Calculated properties

Q: What does r2SCAN give for Ti4Ga3 in #65?
A: The mean density of states in a window of roughly ±0.4 eV centred on EF is 0.486 states/eV per atom.

Task: estimate the rev-vdW-DF2 result for neutral H in an interstitial position (H(i)) in Mg14NbCu in #187 (48-atom host supercell).
Answer: mean density of states in a window of roughly ±0.4 eV centred on EF 0.429 states/eV per atom

Q: What does r2SCAN+SOC give for Zr5Pb3P in #193?
A: The mean density of states in a window of roughly ±0.4 eV centred on EF is 0.520 states/eV per atom.

Q: What does r2SCAN give for Ag substituting for Cu (Ag(Cu)) in Co4Cu in #187 (x_Ag = 12.5%)?
A: The mean density of states in a window of roughly ±0.4 eV centred on EF is 0.781 states/eV per atom, the DOS spin polarization near EF is -66.67 %, the total magnetic moment per cell is 56.27 μ_B and the largest single-site spin moment (m_max) is 1.888 μ_B.

Task: estimate the r2SCAN-L result for Ti substituting for Hf (Ti(Hf)) in Hf4Mn in #87 (1-in-20 replacement).
Answer: mean density of states in a window of roughly ±0.4 eV centred on EF 0.968 states/eV per atom

Task: estimate the TM result for Ge substituting for Si (Ge(Si)) in YCo2Si2 in #139 (x_Ge = 25%).
Answer: mean density of states in a window of roughly ±0.4 eV centred on EF 0.594 states/eV per atom

Q: What does PBEsol give for Sc8Hf2Zr in #2 (remark: doubtful: it relaxed to a cell whose proportions differ from the given one's by over 8%)?
A: The mean density of states in a window of roughly ±0.4 eV centred on EF is 1.501 states/eV per atom, the Hill-averaged shear modulus GH is 32.68 GPa, the VRH-averaged elastic modulus E is 84.07 GPa, the Poisson's ratio (Hill) is 0.286, the polycrystalline longitudinal sound velocity is 4.522 km/s and the shear sound speed (polycrystalline) is 2.474 km/s.

Q: What does r2SCAN+SOC give for Mo substituting for vanadium (Mo(V)) in V3Ni in #223 (1-in-24 replacement)?
A: The mean density of states in a window of roughly ±0.4 eV centred on EF is 1.278 states/eV per atom.

Q: What does LDA give for Sc3Rh2In4 in #174?
A: The mean density of states in a window of roughly ±0.4 eV centred on EF is 0.572 states/eV per atom.

Q: What does BEEF-vdW give for Ni substituting for Pt in TiTaPtAl3 in Amm2 (1 in 6)?
A: The mean density of states in a window of roughly ±0.4 eV centred on EF is 0.503 states/eV per atom.

Task: estimate the r2SCAN result for a neutral Ce vacancy (21-fold site) in CeNiB4 in I4/mmm (24-atom cell).
Answer: mean density of states in a window of roughly ±0.4 eV centred on EF 0.952 states/eV per atom

Q: What does HSE06 give for Ca substituting for Sr in BaSrRhGe in R3m (1 in 7)?
A: The mean density of states in a window of roughly ±0.4 eV centred on EF is 0.770 states/eV per atom.